| formula | case | functional | remark | result |
|---|---|---|---|---|
| amorphous Ga-Zn oxide (Ga:Zn = 1:5) | O atom (bonded to 2 Ga and 1 Zn; 3.38 Å from the defect) at an O vacancy holding one H (charge +1; as H on metal; the missing O was bonded to 1 Ga and 3 Zn; nearest metals Zn at 1.5 Å, Zn at 2.1 Å, Zn at 2.1 Å, Ga at 2.4 Å and Zn at 3.4 Å) | LAK on r2SCAN geometries | such values missed their lab check; a learned potential made the glass | quadrupole coupling C_Q of ¹⁷O 3.76 MHz |
| reduced-density amorphous InGaZnO4 (ρ = 5.53 g cm⁻³) | O atom (bonded to 1 In, 1 Ga and 1 Zn; 3.60 Å from the defect) at interstitial H (charge -1; as a hydroxyl; nearest metals Zn at 2.5 Å, Zn at 2.5 Å, In at 2.6 Å, Ga at 2.7 Å and Ga at 2.9 Å) | LAK on r2SCAN geometries | such values missed their lab check; a learned potential made the glass; metals trap two of the electrons, and in HSE06 such forms are almost never as stable as charge +1 | quadrupole coupling C_Q of ¹⁷O 5.35 MHz |
| amorphous In-Ga-Zn oxide (In:Ga:Zn = 2:1:1) | O atom (bonded to 1 In, 1 Ga and 1 Zn at 1.85 to 2.11 Å), defect-free, quenched sample 2 | LAK on r2SCAN geometries | such values missed their lab check; a learned potential made the glass | quadrupole coupling C_Q of ¹⁷O 4.83 MHz |
| amorphous gallium-zinc oxide (5:1 Ga:Zn) | O atom (bonded to 2 Ga and 1 Zn at 1.84 to 2.01 Å), defect-free quenched configuration #2 | r2SCAN with semicore states | such values missed their lab check; a learned potential made the glass | quadrupole coupling C_Q of ¹⁷O 5.68 MHz |
| amorphous In-Ga-Zn oxide (In:Ga:Zn = 4:2:3) | O atom (bonded to 2 Ga and 1 Zn at 1.80 to 1.98 Å), defect-free, quenched sample 3 | r2SCAN with semicore states | such values missed their lab check; a learned potential made the glass | quadrupole coupling C_Q of ¹⁷O 5.42 MHz |
| amorphous gallium-zinc oxide (2:1 Ga:Zn) | O atom (bonded to 2 Ga and 1 Zn; 3.03 Å from the defect) at an O vacancy holding two H (charge +2; as one H on metal and a hydroxyl; the missing O was bonded to 3 Ga; nearest metals Ga at 1.6 Å, Ga at 2.0 Å, Ga at 2.3 Å, Zn at 3.1 Å and Ga at 3.2 Å) | r²SCAN | such values missed their lab check; a learned potential made the glass; the sign means little, as η is near 1 | quadrupole coupling C_Q of ¹⁷O -4.69 MHz; field-gradient asymmetry η 0.95 |
| amorphous indium-gallium oxide (2:1 In:Ga) | O atom (bonded to 1 In and 2 Ga; 3.05 Å from the defect) at an O vacancy holding one H (charge -1; as H on metal; the missing O was bonded to 2 In and 1 Ga; nearest metals In at 1.8 Å, In at 2.2 Å, Ga at 2.9 Å, Ga at 3.2 Å and Ga at 3.2 Å) | LAK on r2SCAN geometries | such values missed their lab check; a learned potential made the glass; it may ionize in a larger cell; metals trap two of the electrons, and in HSE06 such forms are almost never as stable as charge +1 | quadrupole coupling C_Q of ¹⁷O 5.34 MHz |
| amorphous indium-gallium oxide (1:1 In:Ga) | O atom (bonded to 1 In and 2 Ga; 2.62 Å from the defect) at an O vacancy (charge 0; the missing O was bonded to 3 Ga; nearest metals Ga at 1.5 Å, Ga at 1.7 Å, Ga at 2.5 Å, In at 3.0 Å and Ga at 3.3 Å) | HSE06 on r2SCAN geometries | such values missed their lab check; a learned potential made the glass | quadrupole coupling C_Q of ¹⁷O 4.68 MHz |
| amorphous In-Ga-Zn oxide (In:Ga:Zn = 3:1:1) | O atom (bonded to 4 In; 3.39 Å from the defect) at an O vacancy (charge +2; the missing O was bonded to 2 In and 1 Zn; nearest metals In at 2.6 Å, In at 2.6 Å, Zn at 2.9 Å, Ga at 3.1 Å and In at 3.5 Å) | HSE06 on r2SCAN geometries | such values missed their lab check; a learned potential made the glass; includes a lasting rearrangement of the glass | quadrupole coupling C_Q of ¹⁷O 1.73 MHz |
| amorphous indium-gallium oxide (3:1 In:Ga) | O atom (bonded to 1 In and 2 Ga; to 2 In and 2 Ga without the defect; 2.85 Å from the defect) at interstitial H (charge -1; as H on metal; nearest metals Ga at 1.5 Å, In at 2.3 Å, In at 2.5 Å, In at 3.3 Å and Ga at 3.4 Å) | HSE06 on r2SCAN geometries | such values missed their lab check; a learned potential made the glass; usually not the lowest form at this charge; includes a lasting rearrangement of the glass | quadrupole coupling C_Q of ¹⁷O 4.86 MHz |
| amorphous indium-gallium oxide (1:5 In:Ga) | O atom (bonded to 3 Ga; 3.26 Å from the defect) at an O vacancy holding one H (charge -1; as H on metal; the missing O was bonded to 1 In and 3 Ga; nearest metals Ga at 1.5 Å, Ga at 2.1 Å, Ga at 2.1 Å, In at 2.3 Å and In at 3.5 Å) | LAK on r2SCAN geometries | such values missed their lab check; a learned potential made the glass; metals trap two of the electrons, and in HSE06 such forms are almost never as stable as charge +1 | quadrupole coupling C_Q of ¹⁷O 4.90 MHz |
| amorphous indium-zinc oxide (1:1 In:Zn) | O atom (bonded to 3 In; to 3 In and 1 Zn without the defect; 2.99 Å from the defect) at an O vacancy (charge 0; the missing O was bonded to 2 In and 1 Zn; nearest metals Zn at 1.7 Å, In at 1.7 Å, In at 2.1 Å, In at 3.2 Å and In at 3.4 Å) | LAK on r2SCAN geometries | such values missed their lab check; a learned potential made the glass | quadrupole coupling C_Q of ¹⁷O 4.43 MHz |